orthorhombic Al3 Cu2 In1 (No. 42) was studied in PBEsol, where its density of states within about 0.2 eV of the Fermi level equals 0.349 states/eV per atom.

Within PBEsol, the (0001) surface of RuIr (P-3m1) (8.6 Å film) is found to have a density of states within about 0.2 eV of the Fermi level of 0.914 states/eV per atom.

AuAlTe2 (R3m) was studied in PBEsol, where its density of states within about 0.2 eV of the Fermi level equals 0.206 states/eV per atom and its mean Fermi velocity equals 3.813 10⁵ m/s.

Within PBEsol, the orthorhombic Ge1 Si1 Zr2 (100) surface (No. 31) (9.6 Å thick film) is found to have a density of states within about 0.2 eV of the Fermi level of 0.390 states/eV per atom.

Within PBE, trigonal Mn1 V2 (No. 164) is found to have a density of states within about 0.2 eV of the Fermi level of 0.754 states/eV per atom and a mean Fermi velocity of 4.000 10⁵ m/s.

A 2D form of trigonal Hf1 Se1 Te1 (No. 156) (2-layer slab) was studied in MS2, where its density of states within about 0.2 eV of the Fermi level equals 0.163 states/eV per atom.

The (110) surface of TiRhCoAl (P4mm) (4.2 Å film) was studied in r²SCAN, where its density of states within about 0.2 eV of the Fermi level equals 0.698 states/eV per atom.

Within r²SCAN, the B2 MgLa (110) surface (14.0 Å thick film) is found to have a density of states within about 0.2 eV of the Fermi level of 1.014 states/eV per atom.

Within vdW-DF-cx, the (110) surface of rock-salt YBi (Fm-3m) (6.6 Å film) is found to have a density of states within about 0.2 eV of the Fermi level of 0.485 states/eV per atom.

Within PBEsol, a thin (110)-oriented layer of Ag2 Cd1 Li1 (roughly 9 angstroms thick) is found to have a density of states within about 0.2 eV of the Fermi level of 0.388 states/eV per atom.

Within WC, a (100) film of MgZn (about 8 Å thick ({11-20} on the underlying hexagonal axes), with In for the outermost Mg) is found to have a density of states within about 0.2 eV of the Fermi level of 0.342 states/eV per atom.

Within PBEsol+D3(BJ), the epsilon-Cu₃Sn (100) surface (No. 59) (6.4 Å thick film) is found to have a density of states within about 0.2 eV of the Fermi level of 0.363 states/eV per atom.

Within optB86b-vdW, the tetragonal C2 Nb1 W1 (110) surface (No. 123) (4.4 Å thick film) is found to have a density of states within about 0.2 eV of the Fermi level of 0.547 states/eV per atom.

Within optB86b-vdW, a sheet of Mo4STe7 (Pm) (1 layer) is found to have a density of states within about 0.2 eV of the Fermi level of 0.322 states/eV per atom.

A 2D form of trigonal cobalt diiodide (No. 164) (2-layer slab) was studied in rev-vdW-DF2, where its density of states within about 0.2 eV of the Fermi level equals 0.874 states/eV per atom, its spin polarisation near the Fermi level equals 98.32 % and its largest spin moment on one atom equals 0.899 μB.

Within r²SCAN, orthorhombic Ni1 Pt1 Si2 (No. 26) is found to have a density of states within about 0.2 eV of the Fermi level of 0.237 states/eV per atom.

A thin (100)-oriented layer of Hf2 Pd1 (thickness ~8 Å, Ag replacing the outermost Pd atoms) was studied in PBEsol, where its density of states within about 0.2 eV of the Fermi level equals 1.000 states/eV per atom.

the fcc platinum (111) surface (11.5 Å thick film) was studied in PBE, where its density of states within about 0.2 eV of the Fermi level equals 2.070 states/eV per atom.

Within PBE, a thin (111)-oriented layer of Ag3 Au1 (thickness ~9 Å, Sb replacing the outermost Au atoms) (remark: doubtful) is found to have a density of states within about 0.2 eV of the Fermi level of 0.498 states/eV per atom.

The (10-10) surface of PtSeTe (P-3m1) (10.2 Å film) was studied in PBE, where its density of states within about 0.2 eV of the Fermi level equals 0.300 states/eV per atom.

A (0001) film of FeCo2 (about 12 Å thick ({111} on the underlying cubic axes)) was studied in PBE, where its density of states within about 0.2 eV of the Fermi level equals 1.257 states/eV per atom, its spin polarisation near the Fermi level equals -60.63 % and its largest spin moment on one atom equals 2.427 μB.

the monoclinic Co4 Hf1 Si4 Zr1 (010) surface (No. 12) (5.5 Å thick film) was studied in WC, where its density of states within about 0.2 eV of the Fermi level equals 1.013 states/eV per atom.

Within PBE, the tetragonal Al2 Ir1 Pt1 (110) surface (No. 123) (4.1 Å thick film) is found to have a density of states within about 0.2 eV of the Fermi level of 0.623 states/eV per atom.

Within LDA, the tetragonal Cu1 Pd3 (100) surface (No. 139) (7.6 Å thick film) is found to have a density of states within about 0.2 eV of the Fermi level of 1.383 states/eV per atom.

tetragonal iron monotelluride was studied in r2SCAN+rVV10, where its density of states within about 0.2 eV of the Fermi level equals 0.572 states/eV per atom, its mean Fermi velocity equals 3.995 10⁵ m/s, its spin polarisation near the Fermi level equals 25.21 % and its largest spin moment on one atom equals 2.585 μB. Measurements on FeTe (P4/nmm) find an ordered moment of 2.3 μB (for Fe, approximate).

the ThCr2Si2-type BaRu₂As₂ (101) surface (No. 139) (7.9 Å thick film) was studied in r²SCAN, where its density of states within about 0.2 eV of the Fermi level equals 0.817 states/eV per atom.

Within LDA, the orthorhombic Ge1 Pd1 Pt1 Si1 (100) surface (No. 31) (5.4 Å thick film) is found to have a density of states within about 0.2 eV of the Fermi level of 0.447 states/eV per atom.

Within rev-vdW-DF2, the tetragonal Hf1 N3 Zr2 (110) surface (No. 139) (9.2 Å thick film) is found to have a density of states within about 0.2 eV of the Fermi level of 0.387 states/eV per atom.

the L10 PdHg (110) surface (6.3 Å thick film) was studied in LDA, where its density of states within about 0.2 eV of the Fermi level equals 0.269 states/eV per atom.

Within PBEsol, the tetragonal Hg2 Mg1 (100) surface (No. 139) (9.5 Å thick film) (remark: doubtful) is found to have a density of states within about 0.2 eV of the Fermi level of 0.313 states/eV per atom.

A sheet of InSbTe3 (R3m) (2 layers) was studied in PBE+D3(BJ) (remark: doubtful), where its density of states within about 0.2 eV of the Fermi level equals 0.118 states/eV per atom.

Within LDA, a sheet of NbWTe4 (Cm) (1 layer) is found to have a density of states within about 0.2 eV of the Fermi level of 0.689 states/eV per atom.